DFT results

| Crystal | Case | Functional | Remark | Lowest segregation energy relative to the same kind of site in bulk NiSi (negative if bound) [eV] |
|---|---|---|---|---|
| Ti substituting for Ni at the (101) twin boundary in MnP-type NiSi | 0.99 solute atoms per nm² | DFT (PBEsol) | not checked against measurements; a lower structure may exist | -1.26 |